crystal & case & functional & remark & result \\
\hline
gaseous Mg(NHMe)(NEtMe) & name: (ethylmethylamido)(methylamido)magnesium & ωB97X-D3(BJ) & - & Hirshfeld partial charge on magnesium 0.65 e; Hirshfeld group charge of NHMe -0.36 e; net charge on the NEtMe moiety from Hirshfeld population analysis -0.29 e \\
gaseous Mg(NEtMe)2⁻ & doublet, anion of: bis(ethylmethylamido)magnesium & ωB97X-D3(BJ) & - & Hirshfeld partial charge on magnesium 0.12 e; Hirshfeld charge on each ethylmethylamido ligand -0.56 e; spin population (Hirshfeld) of the magnesium atom 0.80; Hirshfeld spin population on each ethylmethylamido ligand 0.1 \\
gaseous MgCp(NHtBu)⁻ & doublet, anion of: (tert-butylamido)(cyclopentadienyl)magnesium & ωB97X-D3(BJ) & the ion is at best metastable & Hirshfeld partial charge on magnesium 0.10 e; Hirshfeld fragment charge of Cp -0.57 e; Hirshfeld charge on the t-butylamido ligand -0.54 e; spin population (Hirshfeld) of the magnesium atom 0.72; Hirshfeld spin population on the Cp ligand 0.18; Hirshfeld spin density on the tert-butylamido group 0.11 \\
gaseous MgCl(NiPr2)⁺ & doublet, cation of: chloro(diisopropylamido)magnesium & ωB97X-D3(BJ) & - & Hirshfeld partial charge on magnesium 0.71 e; Hirshfeld partial charge on chlorine -0.31 e; Hirshfeld charge on the diisopropylamido ligand 0.60 e; spin population (Hirshfeld) of the magnesium atom 0.03; spin population (Hirshfeld) of the chlorine atom 0.00; Hirshfeld-partitioned spin on the diisopropylamido ligand 0.97 \\
gaseous Mg(EtCp)(OH)⁻ & doublet, anion of: (ethylcyclopentadienyl)(hydroxo)magnesium & ωB97X-D3(BJ) & the ion is at best metastable & Hirshfeld partial charge on magnesium 0.06 e; Hirshfeld charge on the EtCp ligand -0.60 e; OH group charge (Hirshfeld) -0.46 e; spin population (Hirshfeld) of the magnesium atom 0.76; Hirshfeld spin population on the ethylcyclopentadienyl ligand 0.16; Hirshfeld spin population of the OH ligand 0.08 \\